## InGaZnO4 in the amorphous state, O atom (bonded to 1 In and 3 Zn; 3.32 Å from the defect) at interstitial H (charge -1; as a hydroxyl; nearest metals Zn at 2.3 Å, Zn at 2.5 Å, Ga at 2.6 Å, Zn at 2.6 Å and Ga at 2.7 Å)
r2SCAN meta-GGA results
remark: not checked against measurements; a learned potential made the glass; metals trap two of the electrons, and in HSE06 such forms are almost never as stable as charge +1; without the cell's charged background, about 0.2 eV higher per unit of positive charge; with the core hole its sign may differ
initial-state O 1s core-level shift (CLS) from the mean O binding energy in the defect-free film: 0.24 eV
defect-induced initial-state shift in the O 1s binding energy of the same atom: -0.08 eV